## NiAl (nickel monoaluminide) (Pm-3m), (110)[001] shear at a constant hydrostatic pressure of 4 GPa, other stress components relaxed, stress and strain relative to the hydrostatic state
r2SCAN results
remark: past the first instability in r2SCAN
shortest Ni–Al bond length at peak stress among bonds present in the unstrained crystal: 2.33 Å
largest separation of initially neighbouring nickel and aluminum atoms at the highest stress reached: 2.85 Å
minimum Ni–Ni distance at maximum stress among atoms that are neighbors in the unstrained crystal: 2.71 Å
max. Ni-Ni interatomic distance at max. stress (zero-strain neighbor list): 3.00 Å
minimum Al–Al distance at maximum stress among atoms that are neighbors in the unstrained crystal: 2.71 Å
max. Al-Al interatomic distance at max. stress (zero-strain neighbor list): 3.00 Å